DFT results

1. Mo5Si3 [I4/mcm], 0.2 at.% excess Si: r²SCAN + dilute-defect thermodynamics (remark: this method missed its lab check on diffusion in compounds; a lower path may exist) total effective activation energy (vacancy formation plus migration) for diffusion perpendicular to the c axis by Mo vacancies at 300 °C 5.05 eV, total effective activation energy (vacancy formation plus migration) for diffusion perpendicular to the c axis by Si vacancies at 300 °C 8.33 eV, effective activation energy for diffusion in the basal plane via the Mo antisite-vacancy pair at 300 °C (formation + migration) 9.52 eV, effective activation energy for diffusion in the basal plane via the Si antisite-vacancy pair at 300 °C (formation + migration) 4.85 eV, effective Ea of diffusion by the divacancy mechanism at 300 °C, basal plane, sum of formation and migration energies 6.06 eV